Calculated properties

| Compound | Symmetry | System | Method | Remark | Result |
|---|---|---|---|---|---|
| SnO2 (space group P42/mnm) with 2.08% of the Sn atoms replaced by Mo (5.7×10²⁰ cm⁻³) | - | periodic dopants in charge state q = 0, undoped lattice parameters from r2SCAN, w/o SOC | r²SCAN | not checked against measurements; dopant states pin the Fermi level, so the carrier count is an estimate | calculated mean energy of the majority-spin Mo d level in the gap (above the valence band edge) 1.27 eV; calculated bottom of the majority-spin Mo d level in the gap (above the valence band edge) 1.26 eV; calculated top of the majority-spin Mo d level in the gap (above the valence band edge) 1.27 eV; filling of the majority-spin Mo d level in the gap 100 %; share on Mo of the majority-spin Mo d level in the gap 76 % |
| clean α-Al2O3(0001) surface | - | C atom (in CH3Al; bonded to 3 H and Al) of reacted AlMe3 (split into CH3Al (on O) and 2 × CH3 (on Al)), adsorbate coverage of 0.73 per nm² | r²SCAN+rVV10 | other products may be lower | interatomic distance between bonded C and H atoms 1.09 Å; interatomic distance between bonded C and Al atoms 1.92 Å; height z (z = 0 at the top heavy atom of the adsorbate-free surface) 2.8 Å |
| dissociative electron attachment to gas-phase MoO3 yielding O⁻ and MoO2 | - | - | ωB97M-V//ωB97X-D3(BJ) | not checked against measurements; unsure, as CCSD(T) disagrees | reaction threshold energy from thermochemistry at 0 K 4.23 eV |
| a-Si3N4 slab terminated by NH2 (4.3 nm⁻²) and NH (4.3 nm⁻²) | - | reaction [C11H19O2]* + Hf(NMe2)4 → NMe2* + [C11H19O2]Hf(NMe2)3 (Hf(NMe2)4 = tetrakis(dimethylamido)hafnium) at a full inhibitor layer of 2,2,6,6-tetramethyl-3,5-heptanedione (enol) (bound by Hthd + NH2* → C11H19O2* + NH3; 1.7 per nm²), surface cell area 1.16 nm² | rev-vdW-DF2//r²SCAN+rVV10 | not checked against measurements; from a constrained structure, not a true saddle; its edge-sharing tetrahedra may be unusually reactive; one patch of a glass that a learned potential made; the slab has a lower form | transition-state level, with the zero of energy at the separated reactants 6.54 eV; surface reaction barrier starting from the adsorbed state 7.13 eV |
| an O vacancy with added 2 F near the interface of amorphous SiO2 on amorphous InGaZnO4 | - | 0.3 Å into the amorphous SiO2 from interface 1 | HSE | one site in one model; this method missed its lab check | ε(+2/+1) − E_VBM, a-InGaZnO4 0.03 eV; ε(+1/0) − E_VBM, a-InGaZnO4 0.77 eV |
| clean Ru(0001) surface | - | reaction Ru(EtCp)(NC4H4) → C11H12NRu* + H* (by C-H scission; Ru(EtCp)(NC4H4) = (ethylcyclopentadienyl)(pyrrolyl)ruthenium), surface cell area 1.01 nm² | rev-vdW-DF2//r²SCAN+rVV10 | r2SCAN+rVV10 missed its lab check on barriers; crowded by its periodic images; the adsorbed molecule has a nearly broken bond | surface reaction barrier starting from the adsorbed state 0.86 eV |
| orthorhombic Si2N2O | Cmc2_1 | V_O–V_O pair, charge +1, spin 1/2, about Cs symmetry, nucleus: Si with 1 O at 1.63 Å and 3 N at 1.71 to 1.76 Å, 2.94 Å from the atom with the most spin, mean of 2 alike | PBEsol on HSE06 geometries | this charge is never the stable one | integrated spin magnetization in the atom's Voronoi volume 0.004 electrons |
| dissociative electron capture by gaseous SiCl2BrI to give SiClBrI⁻ and atomic chlorine | - | - | B2GP-PLYP-D3(BJ)//ωB97X-D3(BJ) | not checked against measurements | reaction threshold energy from thermochemistry at 0 K 1.36 eV |
| clean Rh(111) surface | - | C atom (bonded to 3 H and N) of intact adsorbed MeNH2, adsorbate coverage of 1.01 per nm² | PBEsol ΔSCF on r²SCAN+rVV10 geometries | its lab check passed, but had no case like this | C 1s core-electron binding energy (CEBE) from E_F on a scale anchored to one measured line 285.55 eV |
| gaseous AlCl2(NHMe) | - | name: dichloro(methylamido)aluminium | binary-encounter-Bethe (BEB) theory on Hartree-Fock orbitals with an ωB97M-V threshold | not checked against measurements | total electron-impact ionization cross section at 10 eV 0.0625 Å²; total electron-impact ionization cross section at 12 eV 0.337 Å²; total electron-impact ionization cross section at 15 eV 1.58 Å²; total electron-impact ionization cross section at 20 eV 4.80 Å²; total electron-impact ionization cross section at 30 eV 9.26 Å²; total electron-impact ionization cross section at 50 eV 12.9 Å² |
| wurtzite GaN co-doped with Be (8.33% of cation sites) and Si (8.33% of cation sites) | - | 0 GPa, Ga40Be4Si4N48 quasirandom supercell, single configuration, one polar domain | HSE | not checked against measurements | piezoelectric tensor component e33 0.61 C/m2; piezoelectric tensor component e31 -0.39 C/m2; piezoelectric tensor component e15 -0.24 C/m2; e31,f -0.53 C/m2 |
| Al(CH3)BrCl adsorbed on the Al-terminated (110) surface of γ-TiAl | - | - | rev-vdW-DF2 | this method missed its lab check | energy of adsorption (negative = exothermic) -1.76 eV; formation energy referenced to solid Al and gas-phase HBr, CH4, HCl and H2 -3.29 eV |
| the hcp Ru(0001) / 4 atomic planes of bcc Mo(110) / hcp Ru(0001) junction | - | listed from the bottom up, matched at 15:14:15 surface cells, strained by up to 1.8%, each crystal's close-packed rows turned from the last one's by 11° then 11° | GGA-PBEsol | the same calculation in r2SCAN missed its lab check; an idealized interface | adhesion energy of the Mo/upper Ru interface 5.25 J/m² |
| a Ga dangling bond (backed by three N) with Si in place of the Ga near the interface of Al2O3 on Al0.25Ga0.75N(0001) | - | 0.8 Å into the Al0.25Ga0.75N from interface 1, the Ga face, (0001), of Al0.25Ga0.75N against Al2O3 | r²SCAN | one site in one model; the defect moves or rebonds away from this site; its depth differs with its charge; the same calculation in HSE06 missed its lab check | E(+2/+1) − E_V, with E_V of Al0.25Ga0.75N 1.62 eV |
| acetylacetonate (acac) adlayer on Al/Ir-terminated IrAl(110) | - | 1.79 nm² cell, acac: acetylacetonate | rev-vdW-DF2 | - | Φ at 3.9 adsorbates per nm² 3.33 eV; Bader net charge per adsorbed species (mean) at 3.9/nm² -1.11 e; Φ at 4.5 adsorbates per nm² 3.49 eV; Bader net charge per adsorbed species (mean) at 4.5/nm² -1.03 e |
| amorphous HfO2 with 6.7×10¹⁴ OH/cm² | - | reaction Hf(MeCp)2Me2 → Hf(MeCp)2Me* + Me* (Hf(MeCp)2Me2 = dimethylbis(methylcyclopentadienyl)hafnium), surface cell area 1.19 nm² | r²SCAN+rVV10 | this method missed its lab check on barriers; a lower path may exist; one patch of a glass that a learned potential made; other bonds change too | transition-state level, with the zero of energy at the separated reactants 0.05 eV |
| (2×2) phase of fcc-site O on Ir(111) at 1/4 ML coverage | - | C atom (bonded to H, 2 C and Ru, and to Ir of the surface) of intact adsorbed RuCp2, adsorbate coverage of 0.98 per nm² | r²SCAN ΔSCF on r²SCAN+rVV10 geometries | its lab check passed, but had no case like this; partly dissociated, with a bond stretched by over 18% | C 1s core-electron binding energy (CEBE) from E_F on a scale anchored to one measured line 284.98 eV |
| the reaction CH3CH2OH* → CH3CHOH* + H* on Mo(110) precovered with 5.3 Br per nm² | - | 1.12 nm² cell | optB88-vdW//rev-vdW-DF2 | the same calculation in rev-vdW-DF2 missed its lab check on clean surfaces' barriers; the layer rearranges into a higher form than its reference, and a lower one may exist; the barrier may be too high, as the path starts above the reactants' lowest state | E_a from the adsorbed reactant 0.97 eV; activation energy of the reverse reaction from the separately adsorbed products 0.78 eV |
| Pca2_1 ZrO2:(La,Y) with 6.25% La and 6.25% Y on the cation sublattice and 3.12% charge-compensating V_O on the O sublattice | - | unstressed, disorder represented by a single Zr28La2Y2O62 quasirandom cell | HSE | not checked against measurements; the polar phase is strongly distorted | calculated band gap E_g (counting any defect levels) 5.23 eV |
| Me-amd/Co(0001) adlayer system | - | 0.85 nm² cell, Me-amd: N,N'-dimethylacetamidinate | RPBE//rev-vdW-DF2 | not checked against measurements; a forced packing, past saturation | ΔE_f per adsorbate at θ = 4.7 nm⁻² (ref. CH4(g), NH3(g), H2(g)) 7.52 eV |
| methylated a-SiO2 representing SiOCH, with surface densities of 2.8 nm⁻² for Si-CH3 and 1.4 nm⁻² for OH | - | tricarbonyl(trimethylenemethane)ruthenium adsorbed on a full inhibitor layer of benzoic acid (bound by PhCOOH + OH* → C7H5O2* + H2O; 0.7 per nm²), surface cell area 1.45 nm², p = 10 Pa | transition-state theory on r²SCAN+rVV10 | not checked against measurements; one patch of a glass that a learned potential made; the slab may have a lower form; with estimated vibrations | log₁₀ of the equilibrium fractional surface coverage of the undissociated molecule at 250 °C, reactions excluded -8.7 |
| gaseous Fe(CO)3(N2) | - | name: tricarbonyl(dinitrogen)iron | PBE0-D3(BJ)//ωB97X-D3(BJ) | not checked against measurements; a ground state's spin is unsure | first adiabatic ionization energy 7.05 eV |
| AlN with dual cation substitution by Ca (33.3%) and Ta (16.7%) in the layered-hexagonal (h-BN-type) phase, layers held planar | - | unstressed, disorder represented by a single Al24Ca16Ta8N48 quasirandom cell | r²SCAN+rVV10 | - | volume/cation 25.08 Å3; c/a ratio 1.203 |
| a-InGaZnO (In:Ga:Zn = 2:2:1) | - | O atom (bonded to 2 In, 1 Ga and 1 Zn at 1.93 to 2.30 Å), quenched, defect-free, sample ID 6 | r²SCAN | such values missed their lab check; a learned potential made the glass | ¹⁷O C_Q 2.14 MHz; electric field gradient asymmetry parameter 0.44 |